Q: What does HSE06 give for SnCdSSe (P2/m)?
A: The calculated smallest direct gap is 0.680 eV.

Q: What does r2SCAN+D3(BJ) give for C8H16N2O8S2 (P-1) (-0.5% [001] uniaxial strain)?
A: The energy relative to the unstrained cell is -0.030 meV/atom and the uniaxial stress, positive in tension is -0.122 GPa.